Simulation summary

DFT (r2SCAN) run on amorphous oxide with a metal composition of In:Ga:Zn = 2:1:2, In atom (bonded to 5 O; to 6 O without the defect; 2.45 Å from the defect) at an O vacancy (charge 0; the missing O was bonded to 2 In and 2 Ga; nearest metals In at 1.9 Å, Ga at 2.1 Å, Ga at 2.2 Å, In at 2.4 Å and Zn at 2.9 Å) (remark: such values missed their lab check, which had only other elements; a learned potential made the glass; it may ionize in a larger cell) finished: C_Q(¹¹⁵In) = 240 MHz, quadrupole asymmetry parameter η = 0.06
HSE06-D3(BJ)//r²SCAN+rVV10 run on clean InP(110) surface, reaction GeH4(g) → GeH3* + H* (dissociative adsorption; GeH3 goes to the In atom and H to the P atom) at two bonded surface atoms (bare In and bare P), 1.47 nm² supercell (remark: r2SCAN+rVV10 missed its lab check on barriers) finished: surface reaction barrier from the adsorbed reactant, E_act = 1.32 eV, ETS − E(separated reactants) = 0.85 eV, reverse barrier = 1.42 eV, effective energy barrier (largest climb from any state to any later state on the path) = 1.32 eV
harmonic transition-state theory on rev-vdW-DF2 run on the reaction NH2NH* → NH2* + NH* on Ir(100) (remark: this method missed its lab check on barriers) finished: 200 °C forward rate constant, log10(k/s⁻¹) = 10.3, 300 °C forward rate constant, log10(k/s⁻¹) = 10.8, 400 °C forward rate constant, log10(k/s⁻¹) = 11.2, log10 of the reverse rate coefficient in s⁻¹ per surface site at 300 °C, for unit coverages of the reacting species = -3.8
DD-PBE0 on HSE06 geometries run on monoclinic HfO2 (P21/c), Y on Hf's site next to interstitial Li, charge -1, spin 1/2, about C1 symmetry, nucleus: Hf with 7 O at 2.06 to 2.27 Å and 1 Li at 2.44 Å, with the most spin (remark: hardly checked against measurements for such a metal; this charge is never the stable one; the orbital term is left out, and may be large; the isotropic part lacks core polarization) finished: Hf-177 isotropic HFCC = -1.01 MHz, dipolar ¹⁷⁷Hf hyperfine coupling constant T (A∥ = a_iso + 2T) = 7.96 MHz